Simulation summary

## Pb3Nb2TiO9 in P-3m1, on the lattice of Ba3Nb2TiO9
GAM results
density of states within about 0.4 eV of the Fermi energy: 0.356 states/eV per atom

## hexagonal Nb6HfP4 in P-6m2, No. 187
r2SCAN meta-GGA results
density of states within about 0.4 eV of the Fermi energy: 0.683 states/eV per atom

## orthorhombic NbTi2VO8 in Cmm2, No. 35, on the lattice of VHf2NbO8
SCAN results
density of states within about 0.4 eV of the Fermi energy: 0.237 states/eV per atom
spin polarisation of the electronic states near the Fermi level: 99.67 %
highest spin magnetic moment among all atomic sites: 1.812 μ_B

## orthorhombic La4SiSbSe2 in Imma, No. 74
r2SCAN meta-GGA results
density of states within about 0.4 eV of the Fermi energy: 0.361 states/eV per atom

## tetragonal ordered Mg1.5Cd0.5SnSe3 in P4mm, No. 99
rev-vdW-DF2 results
density of states within about 0.4 eV of the Fermi energy: 0.142 states/eV per atom

## trigonal Si3GeSn2 in P3m1, No. 156, -2% biaxial strain in the (0001) plane
AM05 results
density of states within about 0.4 eV of the Fermi energy: 0.188 states/eV per atom

## SnPtS4 in I41md
HSE06 hybrid DFT results
density of states within about 0.4 eV of the Fermi energy: 0.198 states/eV per atom

## orthorhombic PdTiGe in Pnma, No. 62
SCAN results
density of states within about 0.4 eV of the Fermi energy: 0.412 states/eV per atom

## monoclinic Bi2PtPdO8 in P2/m, No. 10
r2SCAN meta-GGA results
density of states within about 0.4 eV of the Fermi energy: 0.330 states/eV per atom

## Pb4Hf3RuO12 in P4/mmm
DFT (PBEsol) results
density of states within about 0.4 eV of the Fermi energy: 0.225 states/eV per atom

## La2YMn4Sn4 in Immm
r2SCAN meta-GGA results
remark: not the ground state
density of states within about 0.4 eV of the Fermi energy: 0.701 states/eV per atom
spin polarisation of the electronic states near the Fermi level: -63.94 %
highest spin magnetic moment among all atomic sites: 4.129 μ_B

## W3GaC2 in P63/mmc, -2.4% biaxial strain in the (0001) plane, other dimensions held
HSE06 hybrid DFT results
density of states within about 0.4 eV of the Fermi energy: 0.480 states/eV per atom

## hexagonal InAl5Zr12N6 in P-62m, No. 189
vdW-DF2 results
density of states within about 0.4 eV of the Fermi energy: 0.396 states/eV per atom

## HfZn3AlGa2 in P1
vdW-DF results
density of states within about 0.4 eV of the Fermi energy: 0.273 states/eV per atom

## tetragonal Ru3NbTaCa in I4/mmm, No. 139
vdW-DF-cx results
density of states within about 0.4 eV of the Fermi energy: 0.597 states/eV per atom

## orthorhombic Ta5C6 in Cmmm, No. 65
BLYP results
remark: doubtful: the cells may differ in a second way, such as a distortion that only some of them made, so their differences needn't come from the stated change
density of states within about 0.4 eV of the Fermi energy: 0.178 states/eV per atom